First-principles data

Compound & Case & Functional & Remark & Result \\
\hline
β-Si$_{3}$N$_{4}$(0001) termination carrying 6.0 NH$_{2}$ + 6.0 NH per nm² & surface N atom (bonded to H and Si, and to Zr of the adsorbate; accepting an H bond from N, donating an H bond to N; 0.1 Å above the adsorbate-free surface's top heavy atom) beside the adsorbed product of the step N-H* + ZrCp(NMe2)3 → N-Zr(C5H5)(NMe2)2* + HNMe2, coverage 0.67 per nm² & HSE06 ΔSCF on r²SCAN+rVV10 geometries & its lab check passed, but had no case like this; the product may have lower forms & N 1s core-level binding energy (CLBE, from the surface's pre-adsorption vacuum level, aligned to one measured peak) 400.25 eV; E$_{B}$(N 1s) − E$_{B}$(substrate N 1s) -0.19 eV \\
clean Si-Co-Si trilayer-terminated CoSi$_{2}$(111) & N atom (in C8H24N4Ta; bonded to 2 C and Ta, and to Si of the surface) of reacted Ta(NMe2)5 (split into C8H24N4Ta (on Co and Si) and C2H6N (on Si)), coverage 0.91 per nm² & PBEsol ΔSCF on r²SCAN+rVV10 geometries & its lab check passed, but had no case like this; other products may be lower & N 1s core-level binding energy relative to E$_{F}$ (calibrated against one experimental peak) 398.93 eV \\
uncovered (111) face of rhodium & N atom (in H3NSi3; bonded to 3 Si, and to Rh of the surface) of reacted trisilylamine (split into H3NSi3 (on Rh) and 6 × H (on Rh)), coverage 1.01 per nm² & r²SCAN ΔSCF on r²SCAN+rVV10 geometries & its lab check passed, but had no case like this; other products may be lower & N 1s core-level binding energy relative to E$_{F}$ (calibrated against one experimental peak) 397.03 eV \\
gaseous tris(dimethylamido)bismuth (Bi(NMe2)3) & N atom (bonded to 2 C and Bi; one of 3 alike), isolated molecule & HSE06 ΔSCF on r²SCAN+rVV10 geometries & its lab check passed, but lacked some of these elements & N 1s ionization potential (IP, relative to vacuum, aligned to one experimental line) 403.05 eV; N 1s BE shift from N with 3 bonded H neighbors in NH$_{3}$ vapor -2.47 eV \\
SiO$_{2}$(101) (α-cristobalite, single SiOH: 4.9 nm⁻²) & N atom (in C12H33N4Ti; bonded to H, 2 C and Ti) of reacted Ti(NEtMe)4 (turned into C12H33N4Ti (with H from the slab, on O)), coverage 0.61 per nm² & HSE06 ΔSCF on r²SCAN+rVV10 geometries & its lab check passed, but had no case like this; other products may be lower & N 1s core-level binding energy (CLBE, from the surface's pre-adsorption vacuum level, aligned to one measured peak) 405.25 eV \\
clean AlN(10$\bar{1}$0) surface & surface N atom (bonded to 3 Al, and to Si of the adsorbate; 0.1 Å above the adsorbate-free surface's top heavy atom) beside reacted SiH(NMe2)3 (split into C4H13N2Si (on Al and N) and C2H6N (on Al)), coverage 1.08 per nm² & r²SCAN ΔSCF on r²SCAN+rVV10 geometries & its lab check passed, but had no case like this; other products may be lower & N 1s core-level binding energy (CLBE, from the surface's pre-adsorption vacuum level, aligned to one measured peak) 401.97 eV; E$_{B}$(N 1s) − E$_{B}$(substrate N 1s) 0.86 eV; initial-state contribution to the N 1s core-level shift relative to the substrate peak 0.70 eV; N 1s final-state shift vs. the substrate line 0.16 eV \\
clean TiN(100) surface & N atom (bonded to N and 2 Ti of the surface) of reacted NF3 (split into N (on N and Ti) and 3 × F (on Ti)), coverage 0.86 per nm² & r²SCAN ΔSCF on r²SCAN+rVV10 geometries & its lab check passed, but had no case like this; other products may be lower & N 1s core-level binding energy relative to E$_{F}$ (calibrated against one experimental peak) 397.01 eV; E$_{B}$(N 1s) − E$_{B}$(substrate N 1s) -0.21 eV; initial-state contribution to the N 1s core-level shift relative to the substrate peak -0.11 eV; N 1s final-state shift vs. the substrate line -0.10 eV \\
bare, unpassivated amorphous InGaZnO$_{4}$ & N atom (in H8NSi3; bonded to 3 Si, and to Zn of the surface) of reacted trisilylamine (split into H8NSi3 (on O and Zn) and H (on Ga)), coverage 0.86 per nm² & PBEsol ΔSCF on r²SCAN+rVV10 geometries & its lab check passed, but had no case like this; one small patch, and a learned potential made the glass; other products may be lower & N 1s core-level binding energy (CLBE, from the surface's pre-adsorption vacuum level, aligned to one measured peak) 404.64 eV \\
HfO$_{2}$($\bar{1}$11) (monoclinic, clean surface) & N atom (bonded to N and O) of intact adsorbed N2O, coverage 0.76 per nm² & r²SCAN ΔSCF on r²SCAN+rVV10 geometries & its lab check passed, but had no case like this; less sure, as electrons probably drifted into a level that the hole pulls down & N 1s core-level binding energy (CLBE, from the surface's pre-adsorption vacuum level, aligned to one measured peak) 411.08 eV \\
clean cubic TaN(100) in a distorted geometry & surface N atom (bonded to 5 Ta, and to Mo of the adsorbate; 0.6 Å below the adsorbate-free surface's top heavy atom) beside intact adsorbed MoO2Cl2, coverage 0.65 per nm² & RPBE ΔSCF on r²SCAN+rVV10 geometries & its lab check passed, but had no case like this; the thin slab distorts; the surface is metastable, as it has a lower form; the slab is probably too thin, so it may be 0.4 eV off & N 1s core-level binding energy relative to E$_{F}$ (calibrated against one experimental peak) 398.04 eV; E$_{B}$(N 1s) − E$_{B}$(substrate N 1s) -0.41 eV \\
pristine p(2×2)-reconstructed Si(100) with buckled dimers & N atom (bonded to 2 C and Hf, and to Si of the surface; one of 2 alike) of intact adsorbed HfCp(NMe2)3, coverage 0.85 per nm² & HSE06 ΔSCF on r²SCAN+rVV10 geometries & its lab check passed, but had no case like this; partly dissociated, with a bond stretched by over 18% & N 1s core-level binding energy (CLBE, from the surface's pre-adsorption vacuum level, aligned to one measured peak) 404.64 eV \\
TiN(001)/a-HfO$_{2}$/TiN(001) MIM structure with 5.2 added oxygen atoms per nm² & N atom (bonded to 4 Ti at 1.98 to 2.07 Å; 2.2 Å from the defect's centre; in the electrode's outer plane) at a Ti vacancy (in the electrode's outer plane) in a stack & r²SCAN ΔSCF & atoms' shifts narrowly missed their lab check; one small model of the interface; the stack has a lower, rebuilt form; atoms move off their sites & N 1s core-level binding energy referenced to E$_{F}$ and calibrated against one experimental peak 395.88 eV; N 1s XPS chemical shift from the mean line of the electrode interior in the defect-free stack -1.41 eV \\
TiN(001)/a-SiO$_{2}$/TiN(001) MIM structure with 1.7 added oxygen atoms per nm² & N atom (bonded to 6 Ti at 2.01 to 2.13 Å; 3.0 Å from the defect's centre; 4.2 Å into the electrode from the electrode's outer plane) at an N vacancy (4.2 Å into the electrode from the electrode's outer plane) in a stack & LAK ΔSCF on r²SCAN geometries & atoms' shifts narrowly missed their lab check; one small model of the interface & N 1s core-level binding energy referenced to E$_{F}$ and calibrated against one experimental peak 397.33 eV; N 1s XPS chemical shift from the mean line of the electrode interior in the defect-free stack 0.16 eV \\
Ru(0001) with 1 ML of H in fcc sites & N atom (in C7H20NSi, which has no bond to the surface; bonded to H, 2 C and Si) of reacted SiMe3(NEt2) (turned into C7H20NSi (with H from the slab, with no bond to the surface)), coverage 0.99 per nm² & RPBE ΔSCF on r²SCAN+rVV10 geometries & its lab check passed, but had no case like this; other products may be lower; the hole is probably overscreened in this small cell; a charge-transfer final state, so the main line may lie higher & N 1s core-level binding energy relative to E$_{F}$ (calibrated against one experimental peak) 401.80 eV \\
amorphous Al$_{2}$O$_{3}$ with 7.2 OH groups/nm² & N atom (bonded to 2 C and Si) of intact adsorbed SiH2(NMe2)2, coverage 0.90 per nm² & PBEsol ΔSCF on r²SCAN+rVV10 geometries & its lab check passed, but had no case like this; one small patch, and a learned potential made the glass; the surface is metastable, as it has a lower form & N 1s core-level binding energy (CLBE, from the surface's pre-adsorption vacuum level, aligned to one measured peak) 404.44 eV \\
hydroxylated bixbyite Y2O3(111), with 3.1 bridging OH per nm² & N atom (in C6H6N; bonded to H and C, and to Y of the surface) of the adsorbed product of the step OH* + aniline → NHPh* + H2O, coverage 0.52 per nm² & r²SCAN ΔSCF on r²SCAN+rVV10 geometries & its lab check passed, but had no case like this; the product may have lower forms & N 1s core-level binding energy (CLBE, from the surface's pre-adsorption vacuum level, aligned to one measured peak) 401.48 eV \\
bare RuAl(110) & N atom (bonded to 2 C and Hf, and to Ru of the surface; one of 2 alike) of intact adsorbed HfCp(NMe2)3, coverage 1.00 per nm² & RPBE ΔSCF on r²SCAN+rVV10 geometries & its lab check passed, but had no case like this; partly dissociated, with a bond stretched by over 18%; at best metastable, as a reacted form is lower & N 1s core-level binding energy relative to E$_{F}$ (calibrated against one experimental peak) 398.57 eV \\
SiO2 on the polar faces of 4H-SiC & added N atom (bonded to 3 Si at 1.71 to 1.76 Å; 4.1 Å into the 4H-SiC from the interface at the Si face (0001) of 4H-SiC) at a C vacancy with 3 N in place of 3 Si beside it (charge -3; 3.8 Å into the 4H-SiC from the interface at the Si face (0001) of 4H-SiC) in a stack & PBEsol ΔSCF on HSE06 geometries & atoms' shifts narrowly missed their lab check; one small model of the interface; includes a wider rearrangement of the stack; atoms move off their sites & XPS binding energy of N 1s with respect to the valence band edge of 4H-SiC, calibrated to a single experimental line 395.30 eV \\
(10$\bar{1}$0) surface of GaN with one NH$_{2}$ group bound to each outermost gallium atom and one hydrogen atom to each outermost nitrogen atom & surface N atom (bonded to H and Ga, and to Si of the adsorbate; accepting an H bond from N, donating an H bond to N; 0.1 Å above the adsorbate-free surface's top heavy atom) beside the adsorbed product of the step N-H* + SiMe3(NMe2) → N-SiMe3* + HNMe2, coverage 1.01 per nm² & r²SCAN ΔSCF on r²SCAN+rVV10 geometries & its lab check passed, but had no case like this; the product may have lower forms & N 1s core-level binding energy (CLBE, from the surface's pre-adsorption vacuum level, aligned to one measured peak) 401.30 eV; E$_{B}$(N 1s) − E$_{B}$(substrate N 1s) 0.23 eV; initial-state contribution to the N 1s core-level shift relative to the substrate peak -0.73 eV; N 1s final-state shift vs. the substrate line 0.96 eV \\
TiN(001)/a-Ta$_{2}$O$_{5}$/TiN(001) MIM structure with 5.2 added oxygen atoms per nm² & N atom (bonded to 5 Ti at 2.06 to 2.17 Å and 1 Ta at 2.81 Å; in the electrode's outer plane) in a stack & PBEsol ΔSCF on r²SCAN geometries & atoms' shifts narrowly missed their lab check; one small model of the interface & N 1s core-level binding energy referenced to E$_{F}$ and calibrated against one experimental peak 396.76 eV; ΔBE (N 1s, vs. electrode-interior mean) -0.72 eV; nitrogen 1s binding energy shift excluding final-state screening, measured from the average line inside the electrode -0.60 eV; N 1s ΔBE (screening contribution, vs. electrode-interior average) -0.12 eV \\
Ir(111), with a quarter layer of O in fcc hollows (2×2) & N atom (bonded to H and 2 Si; donating an H bond to O) of intact adsorbed SiMe3(NHSiMe3), coverage 0.98 per nm² & r²SCAN ΔSCF on r²SCAN+rVV10 geometries & its lab check passed, but had no case like this & N 1s core-level binding energy relative to E$_{F}$ (calibrated against one experimental peak) 396.83 eV \\
clean ZrN(100) surface & surface N atom (bonded to 6 Zr; 2.3 Å below the surface's top heavy atom; one of 13 alike) & r²SCAN ΔSCF on r²SCAN+rVV10 geometries & its lab check passed, but had no case like this & N 1s core-level binding energy relative to E$_{F}$ (calibrated against one experimental peak) 397.50 eV; E$_{B}$(N 1s) − E$_{B}$(substrate N 1s) 0.20 eV; initial-state contribution to the N 1s core-level shift relative to the substrate peak 0.22 eV; N 1s final-state shift vs. the substrate line -0.02 eV \\
bare hexagonal La$_{2}$O$_{3}$(0001) surface & N atom (in C6H18HfN3; bonded to 2 C and Hf; one of 2 alike) of the adsorbed product of the step Hf(NMe2)4 → Hf(NMe2)3* + NMe2*, coverage 0.83 per nm² & PBEsol ΔSCF on r²SCAN+rVV10 geometries & its lab check passed, but had no case like this; the product may have lower forms; a little less sure, as it converged slowly & N 1s core-level binding energy (CLBE, from the surface's pre-adsorption vacuum level, aligned to one measured peak) 401.67 eV \\
clean NiAl(110) surface & N atom (bonded to 2 C and Si, and to Al of the surface) of intact adsorbed SiH3(NMe2), coverage 1.08 per nm² & r²SCAN ΔSCF on r²SCAN+rVV10 geometries & its lab check passed, but had no case like this & N 1s core-level binding energy relative to E$_{F}$ (calibrated against one experimental peak) 399.27 eV \\